Simulation summary

Compound & Space group & Theory & Result \\
\hline
tantalum selenide Ta$_{3}$Se$_{4}$ & P6$_{3}$/m & r2SCAN & Ta 5d electron count per atom (filled states) 4.1; occupied Ta 5d band center relative to the Fermi level -2.89 eV; Se 4p electron count per atom (filled states) 4.4; occupied Se 4p band center relative to the Fermi level -4.31 eV \\
Y-Pd-Ga compound Y$_{2}$PdGa$_{7}$ & P4mm & r2SCAN & Y 4d electron count per atom (filled states) 2.0; occupied Y 4d band center relative to the Fermi level -2.70 eV; Pd 4d electron count per atom (filled states) 9.2; occupied Pd 4d band center relative to the Fermi level -3.96 eV; Ga 4s electron count per atom (filled states) 1.0; occupied Ga 4s band center relative to the Fermi level -7.09 eV \\
C$_{16}$H$_{39}$NaO$_{6}$Si$_{3}$ & R3 & r2SCAN+rVV10 & O 2p electron count per atom (filled states) 4.5; band center ε_2p − E$_{VBM}$ of occupied O states -4.77 eV \\
thallium copper bromide Tl$_{2}$Cu$_{3}$Br$_{8}$ & C2/m & r2SCAN+U+rVV10 & Tl 6s electron count per atom (filled states) 1.5; occupied Tl 6s band center relative to the Fermi level -5.18 eV; Tl 6p electron count per atom (filled states) 1.2; Cu 3d electron count per atom (filled states) 9.8; occupied Cu 3d band center relative to the Fermi level -2.23 eV; Br 4p electron count per atom (filled states) 5.3 \\